Crystal; Symmetry; System; Method; Remark; Result
gas-phase dissociative attachment (e + Sb(CF3)Cl2 → CF3 + SbCl2⁻); -; -; B2GP-PLYP-D3(BJ)//ωB97X-D3(BJ); "not checked against measurements; a ground state's spin is unsure"; thermochemical threshold at 0 K 0.38 eV
H2O adsorbed on GaAs(110), with one OH on each top Ga and one H on each top As; -; coverage 0.74 per nm², reacted: split into OH2 (with H from the surface, unbound) and H (on O), 1 O-H bond opened; ωB97M-V//r2SCAN+rVV10; "not checked against measurements; the surface is metastable, as it has a lower form; other products may be lower"; adsorption energy of the reacted state relative to the gas-phase molecule (negative if exothermic) -1.00 eV
HfCp2Cl2 adsorbed on W(110), with half a layer of O in threefold hollows (2×1); -; associative (non-dissociative) adsorption at 0.88 nm⁻²; rev-vdW-DF2; not checked against measurements; energy of adsorption, negative when adsorption is favorable -1.27 eV
adsorbed BH2OC(CH3)(CHC(CH3)(O)) on Ru(10-15); -; -; detailed balance with unit sticking on r2SCAN+rVV10//rev-vdW-DF2; the same calculation in rev-vdW-DF2 missed its lab check on binding energies; "log10(k_des/s⁻¹) at 200 °C -20.1; log10(k_des/s⁻¹) at 300 °C -13.2; log10(k_des/s⁻¹) at 400 °C -8.4"
wurtzite GaN with 12.5% B on the cation sublattice; -; cell and ions relaxed to zero stress, single Ga42B6N48 SQS cell; LDA; "not checked against measurements; functionals disagree widely"; thickness-mode electromechanical coupling coefficient kt² 0.7 %
low-density amorphous structure of InGaZnO4 at 4.75 grams per cubic centimetre; -; "Ga atom (neighbours O at 1.82, 1.83, 1.86 and 1.92 Å; nearest metal In at 2.97 Å; 4.2 Å from the defect) at an O vacancy (charge +1; the missing O was bonded to 1 In, 1 Ga and 1 Zn; nearest metals In at 1.7 Å, Zn at 1.9 Å, Ga at 2.7 Å, Zn at 2.9 Å and Zn at 3.6 Å)"; r²SCAN; "a learned potential made the glass; this form is never the stable one in HSE06"; "s-orbital spin population in the atom's PAW sphere 0.004 electrons; p-orbital spin population in the atom's PAW sphere 0.004 electrons; d component of the site-projected spin magnetisation (PAW sphere) 0.001 electrons"
the gas-phase reaction [Mo(OiPr)4]2 → 2 Mo(OiPr)4; -; -; r2SCAN-D4//PBE0-D3(BJ); "not checked against measurements; a ground state's spin is unsure"; dissociation enthalpy ΔH at 298 K 176.1 kJ/mol
Si(100)-(2×1), with one OH and one H on each dimer, and every OH on the same side of the row; -; "C atom (in C2H4O; bonded to H, O and C, and to Si of the surface) of reacted MeCHO (inserted into a surface Si-Si bond), coverage 0.85 per nm²"; r2SCAN ΔSCF on r2SCAN+rVV10 geometries; other products may be lower; binding energy Eb of the carbon 1s level with respect to the vacuum level of the surface without adsorbates (calibrated to one measured line) 290.21 eV
4H-SiC(0001):H surface; -; neutral Ga atom on Si's site, simulation box cross-sectional area: 0.98 nm2; r2SCAN+rVV10; its k-points omit Γ, so the gap may be too wide; "calculated gap of the thin slab with its surface states (with Ga in the top atomic layer) 0.06 eV; calculated gap of the thin slab with its surface states (with Ga in the top atomic layer, without that site's H) 2.69 eV"
dissociative ionization of gaseous RhO(OH) by electron impact to give RhO + OH⁺ + 2 e⁻; -; -; B2GP-PLYP-D3(BJ)//ωB97X-D3(BJ); not checked against measurements; thermochemical threshold at 0 K 15.99 eV
α-cristobalite SiO2(101) with 4.9 single Si-OH groups per nm²; -; reaction O-H* + AlCl3 → O-AlCl2* + HCl (first ligand exchange), slab model with a 1.63 nm² lateral cell; HSE06-D3(BJ)//r2SCAN+rVV10; "r2SCAN+rVV10 missed its lab check on barriers; a lower path may exist"; "ΔE‡ (from the adsorbed state) 0.62 eV; apparent activation energy (TS relative to the separated reactants) -1.14 eV; barrier for the back reaction of the adsorbed products 0.56 eV; overall barrier height, largest energy difference between any state and a later, higher one, counting desorption 0.63 eV"
4H-SiC; -; Ta in an interstitial position (Ta_i), N↑ − N↓ equivalent to 1 μB at q = +4 and 0 μB at q = +3; DD-r2SCAN; "the same atoms are lower as another defect; an unsure charge correction; such barriers missed their lab check, and real ones can be far lower"; "classical barrier for hole capture at charge state +3 (configuration-coordinate diagram) 0.00 eV; nonradiative hole capture barrier in the Marcus approximation, charge state +3 before capture 0.00 eV"
In-Ga-Zn oxide (amorphous, 1:1:4 metal atomic ratio); -; "Zn atom (bonded to 4 O; 3.30 Å from the defect) at interstitial H (charge +1; as a hydroxyl; nearest metals In at 2.5 Å, Zn at 2.5 Å, Zn at 2.5 Å, Zn at 2.7 Å and In at 2.8 Å)"; HSE06 on r2SCAN geometries; "such values missed their lab check; a learned potential made the glass; includes a lasting rearrangement of the glass"; ⁶⁷Zn quadrupole coupling C_Q (eQV_zz/h) 27.6 MHz
p(2×2) buckled-dimer reconstruction of clean Ge(100); -; etch step CH2F2(g) → CH2F (on 1 Ge) + F (on 1 Ge) (CH2F2 breaking its C-F bond), simulation box with 1.28 nm² in-plane area; r2SCAN+rVV10; not checked against measurements; "barrier height ΔE‡ above the adsorbed pre-reaction complex 0.70 eV; E(TS) − E(separated reactants) 0.36 eV; reverse barrier 2.04 eV; overall reaction barrier, taken as the greatest climb from any state to one after it 0.70 eV"
alpha-Al2O3; -; Ge–vacancy complex (Ge_Al–V_O), charge -2, spin 1/2, about C1 symmetry, nucleus: O with 3 Al at 1.77 to 1.85 Å, 2.41 Å from the atom with the most spin; HSE06; -; p-orbital spin population in the atom's PAW sphere 0.063 electrons
β-Si3N4(0001) with 6.0 OH and 6.0 NH per nm²; -; "reaction Ru(tmm)(CO)3 → Ru(tmm)(CO)2* + CO (Ru(tmm)(CO)3 = tricarbonyl(trimethylenemethane)ruthenium) at a full inhibitor layer of (dimethylamino)trimethylsilane (bound by SiMe3(NMe2) + H* → SiC3H9* + C2H7N; 2.0 per nm²), less one molecule per cell,, 1.50 nm² cell, gas at 10 Pa"; transition-state theory on ωB97M-V//r2SCAN+rVV10; "not checked against measurements; the slab has a lower form; with estimated vibrations"; "Arrhenius activation energy for product desorption into the gas phase at 250 °C 0.16 eV; base-10 logarithm of the product desorption rate constant in s⁻¹ at 250 °C 12.0"
Si2ON2; Cmc21; Nb on Si's site; r2SCAN with HSE06 band edges; "a charge may not be stable; the carriers may be the host's own; this method missed its lab check"; lowest stable charge state -3 e
gas-phase reaction Al(C2H5)3 → AlH(C2H5)2 + C2H4; -; -; RPBE//PBE0-D3(BJ); the same calculation in ωB97M-V missed its lab check on main-group barriers; Eyring activation enthalpy at 298 K (single step) 113.1 kJ/mol
perovskite SrZrO3; -; (001) film at -2% biaxial strain, space group P21/m, pseudocubic axes a ≤ b; PBEsol on r2SCAN+rVV10 geometries; this method missed its lab check; "electronic contribution to the permittivity along a 4.67; bb component of the electronic dielectric tensor 4.65; electronic (ion-clamped) permittivity along c 4.70"
amorphous ternary oxide containing gallium and zinc in a mole ratio of 2 to 1; -; "O atom (bonded to 2 Ga and 1 Zn; 3.87 Å from the defect) at an O vacancy holding one H (charge -1; as H on metal; the missing O was bonded to 3 Ga; nearest metals Ga at 1.4 Å, Ga at 1.6 Å, Ga at 2.2 Å, Ga at 3.4 Å and Zn at 3.4 Å)"; LAK on r2SCAN geometries; "such values missed their lab check; a learned potential made the glass; metals trap two of the electrons, and in HSE06 such forms are almost never as stable as charge +1"; ¹⁷O NMR quadrupolar coupling parameter C_Q 4.84 MHz
anatase TiO2; -; (112) film at -0.5% biaxial strain, space group C2/c; LDA; not checked against measurements; "E(strained) − E(stress-free) 1.1 meV per formula unit; average in-plane stress σ_avg (> 0 for tension) -1.1 GPa"
B4 AlN with 4.17% P occupancy of the anion site; -; Al48P2N46 supercell, zero stress; LDA; -; "κ⊥ (static, perpendicular to c, fixed strain) 8.45; static k value along c at fixed strain 10.37"
ligand substitution [Zn(H2O)6]²⁺ + C4H4NO2⁻ ⇄ [Zn(C4H4NO2)(H2O)5]⁺ + H2O in aqueous medium; -; ligand, in any protonation state: succinimidate; LC-ωPBE-D3(BJ)/SMD//B3LYP-D4 with no outer waters; "the same calculation in ωB97M-V/SMD missed its lab check; the method's mean absolute error on like measurements is 8.8 log units"; log K for binding at 25 °C 10.5
gas-phase reaction Si(NMe2)2(OH)2 → Si(NMe2)(OH)2 + NMe2; -; -; a collision-limit estimate on PBE0-D3(BJ); not checked against measurements; "maximum possible log10 k∞ at 200 °C, k∞ in s⁻¹ -23.6; maximum possible log10 k∞ at 300 °C, k∞ in s⁻¹ -16.0; maximum possible log10 k∞ at 400 °C, k∞ in s⁻¹ -10.7"